First-principles data

With r²SCAN+rVV10, we obtain for Cs6Li5AlAs2Te2Se2 [Pccm] a V/N of 30.4 Å³/atom.